Calculated properties

Compound; Symmetry; Theory; Remark; E_mix (ref. CsPS3 and CsPO3, both Immm) [meV per atom]
CsPSO2; Immm, orthorhombic; HSE; doubtful: the cell and its end members may not have kept one structure; 85.45